First-principles data

Sr3Sn2O7 in Cmcm, neutral Sr vacancy, site 8g at 0.19 0.24 0.25, Sr-rich by DFT-r2SCAN → formation energy 9.50 eV
2H-MoS2 in P63/mmc, S-site Cl paired with Mo-site Ta by DFT-HSE06 → binding energy (positive if they attract) (Cl_S(+1) + Ta_Mo(-1) → Cl_S–Ta_Mo(0)) 0.68 eV, binding energy (positive if they attract) (Cl_S(0) + Ta_Mo(-1) → Cl_S–Ta_Mo(-1)) 0.20 eV
Zn3InGaO6 in R3m, Zn-site vacancy, crystallographic site 3a located at 0, 0, 0.12 by DD-RSH-CAM → transition level above valence band (+4/+3) 0.98 eV, transition level below conduction band (+4/+3) 3.23 eV, transition level above valence band (+3/+2) 1.32 eV, transition level below conduction band (+3/+2) 2.88 eV, transition level above valence band (+2/+1) 1.57 eV, transition level below conduction band (+2/+1) 2.64 eV
MoTe2 in Cmce by r2SCAN+rVV10 → layer electron affinity 3.90 eV, layer thickness between outermost nuclei 3.59 Å, layer spacing in the crystal 7.25 Å, shortest contact between layers 4.07 Å
BaSr3Ti4O12 in P4/mmm, (101) surface, ending in half a plane of BaO over TiO2 by DFT-r2SCAN → tensile surface stress averaged over directions 1.3 N/m
SnS in Cmcm, (010) surface, ending in Sn over S by r2SCAN+rVV10 → cleavage energy 14.1 meV/Å², tensile surface stress averaged over directions -0.1 N/m
Sr2ZrTe4(011) in Pbam, outermost layer Te, subsurface Sr, from the bulk band edges by r2SCAN+rVV10 → electron affinity 3.93 eV
AgNb2PS10 in C2/c, (110) surface, ending in S over AgS3, P, Ag and S, from the bulk band edges by DFT-HSE06 → electron affinity 3.67 eV
Ti2FeNiSb2(10-11) in R3m, outermost layer Sb, subsurface Ti and Ni, from the bulk band edges by DFT-HSE06 → electron affinity 3.70 eV
diamond-cubic Ge in Fd-3m, interstitial Cl by DFT-HSE06 → transition level above valence band (+1/0) 0.77 eV, transition level below conduction band (+1/0) 0.00 eV
LaYAg2Sn2(10-12) in P3m1, outermost layer Sn, subsurface LaYAg and, on the other side, outermost layer Ag, subsurface Sn by DFT-r2SCAN → mean surface energy 0.99 J/m², mean tensile surface stress averaged over directions 0.7 N/m
cubic GaAs, As-site O paired with Ga-site Si by DFT-HSE06 (remark: O_As–Si_Ga(-2) has rearranged away from the named sites; shallow levels aren't counted) → lowest stable charge -2 e
Cr3GaC(110) in Pm-3m, outermost layer half a layer of Cr, subsurface CrGaC by DFT-r2SCAN → surface energy 2.10 J/m²
Y2ZnO4 in C2/m, Y-site vacancy, 4i site at (0.11, 0, 0.45) by r2SCAN with HSE06 band edges → transition level above valence band (0/-1) 1.20 eV, transition level below conduction band (0/-1) 3.43 eV, transition level above valence band (-2/-3) 1.96 eV, transition level below conduction band (-2/-3) 2.67 eV
alpha-quartz GeO2 in P3121, O-site N paired with O-site N by DFT-r2SCAN → metastable transition level above valence band (0/-1) 3.28 eV, metastable transition level above valence band (-1/-2) 3.39 eV
ilmenite CdSnO3(0001) in R-3, outermost layer Cd, subsurface 3 O, from the bulk band edges by DFT-HSE06 → electron affinity 4.32 eV
Sr3V1.5Ti0.5O7 in I4/mmm, random-alloy phase by r2SCAN+U → volume 12.7 Å³ per atom
SnS2(100) in Fd-3m, outermost layer SnS2, subsurface SnS2 by DFT-r2SCAN → surface energy 0.39 J/m²
monoclinic HfO2 in P21/c, Hf-site Lu paired with Hf-site Lu by DFT-HSE06 (remark: shallow levels aren't counted) → lowest stable charge -2 e
MnNi4(110) in I4/m, outermost layer half a layer of Ni, subsurface Ni, Ni and Ni and, on the other side, outermost layer half a layer of Ni, subsurface Mn by DFT-r2SCAN → mean surface energy 2.45 J/m², mean tensile surface stress averaged over directions 2.1 N/m
SrYScTe4(001) in P2/m, outermost layer half a layer of Sr, subsurface 2 Te by r2SCAN+rVV10 → tensile surface stress averaged over directions -0.1 N/m
C12H12O6P2Pb in C2/c by r2SCAN+rVV10 → layer electron affinity 1.17 eV, layer thickness between outermost nuclei 15.02 Å, layer spacing in the crystal 15.33 Å, shortest contact between layers 2.31 Å
FeTaO4(010) in P2/c, outermost layer 2 O, subsurface Fe, from the bulk band edges by DFT-HSE06 → electron affinity 4.34 eV
Ba2Ca(BO3)2(20-1) in C2/m, outermost layer BO, subsurface Ba, from the bulk band edges by DFT-r2SCAN → electron affinity 0.56 eV
4H-SiC in P63mc, vacancy of Si next to interstitial O by DFT-HSE06 (remark: v_Si–O_i(0) can rearrange into a lower defect; v_Si–O_i can rearrange into a lower defect) → transition level above valence band (+1/0) 0.70 eV, transition level below conduction band (+1/0) 2.44 eV, transition level above valence band (0/-1) 2.02 eV, transition level below conduction band (0/-1) 1.12 eV
MoRu3 in P-6m2, neutral Ru-site vacancy, 1b site (0, 0, 0.5), under Ru-rich conditions by DFT-r2SCAN → formation energy 2.67 eV
LaAuO in P4/nmm, Cl on O's site by r2SCAN with HSE06 band edges (remark: The perfect crystal gains by a distortion that a defect or a carrier set off in another calculation, so it is probably unstable at 0 K, and these numbers are for the undistorted form) → transition level above valence band (+1/0) 0.37 eV, transition level below conduction band (+1/0) 0.01 eV
Ga2O3, migration of the F interstitial, β-phase, q = +1 by CCSD(T) embedded in RPA+ (remark: The lowest form's or the saddle's largest moves, in the smaller cell and then in HSE06, add up to over 0.8 Å, so HSE06's value is less sure; At the highest saddle the closed shell isn't the lowest electronic state; In earlier runs, with structures that HSE06 relaxed itself, its barrier was 1.94 eV, so r2SCAN's may not suit this or the later methods; this method missed its lab check) → migration barrier (along [0 1 0]) 1.44 eV
tokyoite (Ba2MnV2O8(OH)), (10-1) surface plane, outermost layer BaO2, subsurface 2 V by r2SCAN+U → filled surface states above valence top 0.12 eV, tensile surface stress averaged over directions 0.1 N/m
Sr3TeS2 in Immm, Te-site vacancy, optimal growth conditions for forming the defect by r2SCAN+rVV10 with HSE06 band edges (remark: further charges may be stable) → formation energy with Fermi level in mid gap -0.69 eV
In0.35Sc0.65TaO4 in P2/c, random-alloy phase by DFT-r2SCAN → volume 11.8 Å³ per atom
wurtzite GaN in P63mc, Li on Ga's site next to Li on Ga's site by DFT-r2SCAN (remark: Li_Ga–Li_Ga(-4) may not be converged) → binding energy (positive if they attract) (Li_Ga(-2) + Li_Ga(-2) → Li_Ga–Li_Ga(-4)) -1.96 eV